Computed values

Task: estimate the rigid-ion Morse (force field) result for ordered Mg$_{0.2}$Zn$_{0.8}$O (I4/mmm, tetragonal) (+0.75% (100) biaxial strain).
Answer: mean atomic volume 9 Å3/atom

Q: What does TASK give for AuLu$_{2}$LiO$_{2}$Te$_{2}$ (P$\bar{4}$m2, tetragonal)?
A: The effective mass of electrons is 0.67 mₑ.

Q: What does GGA-PBEsol give for RuTaAs (F$\bar{4}$3m, cubic) (+3% (111) biaxial strain)?
A: The energy relative to the unstrained structure is 29.39 meV atom⁻¹ and the mean in-plane stress (negative in compression) is 8.950 GPa.

Q: What does r2SCAN+SOC give for Au$_{5}$Pd$_{3}$Pt$_{4}$ (Cm, monoclinic)?
A: The mean atomic volume is 16 Å3/atom.

Task: estimate the r²SCAN result for Mg$_{2}$SnTl$_{2}$Te$_{4}$ (C2/m, monoclinic) (remark: without LO-TO splitting).
Answer: highest Γ-point phonon frequency 277 cm⁻¹

Task: estimate the GGA-PBEsol result for AlKSi (P6$_{3}$/mmc, hexagonal).
Answer: effective mass of electrons 0.34 mₑ

Q: What does GGA-PBEsol give for ordered Ga$_{0.25}$Al$_{0.25}$In$_{0.5}$P$_{0.25}$As$_{0.75}$ (Pmm2, orthorhombic)?
A: The energy of mixing ΔE$_{mix}$ (reference states: GaAl$_{3}$PAs$_{3}$ and GaIn$_{3}$PAs$_{3}$, both in space group Pmm2) is 8.880 meV atom⁻¹.

Task: estimate the GGA-PBEsol result for AlGaBaS$_{4}$ (P4/nbm, tetragonal).
Answer: harmonic mean of the directional hole effective masses 0.688 mₑ, polycrystalline shear modulus in the Voigt-Reuss-Hill approximation 19.00 GPa, E$_{Hill}$ 48.24 GPa, stiffness matrix element C11 59.37 GPa and stiffness matrix element C12 17.46 GPa

Q: What does GGA-PBEsol give for Ba10LaEu (I4/mmm)?
A: The formation energy per atom is 0.1 eV atom⁻¹.

Task: estimate the HSEsol result for PtHfSe$_{3}$Te (P3m1, trigonal) (+1.5% (0001) biaxial strain).
Answer: theoretical electronic band gap 0.3 eV

Q: What does vdW-DF3-opt1 give for Ag4TeSe (P4mm)?
A: The mean atomic volume is 25 Å3/atom.

Task: estimate the r²SCAN result for Al$_{3}$Ga$_{3}$P$_{5}$As (P3m1, trigonal).
Answer: lattice constant a 3.878 Å, unit-cell edge length c 19.16 Å, D$_{calc}$ 3.459 g/cm³ and mean NN distance 2.376 Å

Q: What does r²SCAN give for magnesium chromate (Cmcm, orthorhombic)?
A: The formation energy per atom is -2.2 eV atom⁻¹.
Experimentally, MgCrO4 (phase not stated) has a formation enthalpy of -318.3 kcal/mol.

Q: What does HISS give for Sn$_{2}$MgPb$_{2}$S$_{5}$ (R$\bar{3}$m, rhombohedral)?
A: The theoretical smallest valence-to-conduction band gap at the same k-point is 0.776 eV.

Q: What does SevenNet-l3i5 (machine-learned potential) give for W$_{2}$HfC$_{2}$ (Immm, orthorhombic) (in the TiW$_{2}$C$_{2}$ lattice)?
A: The lowest zone-centre optic mode frequency (negative when imaginary) is 110.7 cm⁻¹.

Q: What does MACE-MPA-0 (machine-learned potential) give for InPd$_{3}$ (Pm$\bar{3}$m, cubic) (+1.5% (111) biaxial strain)?
A: The lowest zone-centre optic mode frequency (negative when imaginary) is 93.96 cm⁻¹.